First-principles data

Ru2CoNiAl4 (Cmmm, #65), Ir_Ru, 25% Ir doping by DFT-r2SCAN => average DOS within approximately ±0.4 eV of the Fermi level 0.382 states/eV per atom
TaNbS2Se2 (C2/m, #12) by PBE+D3(BJ) => a-axis length 12.49 Å, b-axis lattice constant 3.377 Å, length of lattice vector c 5.841 Å, volumetric mass density 6.738 g/cc, mean nearest-neighbor separation 2.508 Å, β (conventional cell) 97.03 deg
ZnCdSn2O6 (Cm, #8) by DFT-PBE => theoretical VBM–CBM gap 0.9 eV
Sc2PBrCl2 (P4/mmm) by DFT-PBE => Voigt–Reuss–Hill shear modulus 34.23 GPa, E_Hill 86.04 GPa, c11 131.7 GPa, c12 22.58 GPa, c13 12.09 GPa, c33 176.3 GPa
NbWTe4 (P-6m2, #187), Sb_Nb, 1 out of 4 by PET-MAD-S 1.6 (machine-learned potential) (remark: doubtful: it includes the strain energy of another functional's geometry) => substitutional energy 2.6 eV
elpasolite Cs2NaYF6 (Fm-3m), neutral Cs vacancy, 30-atom cell by DFT-PBE => average outward movement of the atoms coordinating the defect site 0.070 Å, maximum host-atom displacement Δr_max 0.106 Å
Ge3Si3N8 (Pm, #6) by DFT-PBE (remark: doubtful) => heat of formation -0.6 eV atom⁻¹
zinc-blende aluminium arsenide (F-43m, #216), Sn_As, 1 out of 16 by DFT-PBEsol => substitutional energy 2.3 eV
Hg2Zn3S4Se(010) surface (Imm2, #44), 7.9 Å thin film by PET-OMAD-S (machine-learned potential) => specific surface energy 0.3 J m⁻²
In4Al2As5Sb (P1, #1), Ge_Al (site 1 of 2), 1 out of 4 by DFT-PBEsol => substitutional energy 1.3 eV
Fe2Sc3InS8 (R-3m, #166) by DFT-PBEsol (remark: doubtful) => average DOS within approximately ±0.4 eV of the Fermi level 0.457 states/eV per atom, spin polarization near the Fermi level -96.17 %
GaAlN2 (P3m1, #156), neutral Ga_Al, 36-atom simulation cell, -2% equibiaxial strain parallel to (0001) by DFT (LDA) => theoretical widest band gap in the vicinity of the Fermi level 2.900 eV, theoretical occupied-unoccupied gap 2.900 eV